Simulation summary

At the GGA-PBEsol level, orthorhombic Si₂N₂O in Cmc2₁ ((001) plane strained biaxially by +3%) shows a lowest q = 0 optical phonon frequency ν_opt (minus sign if imaginary) of 188.6 cm-1.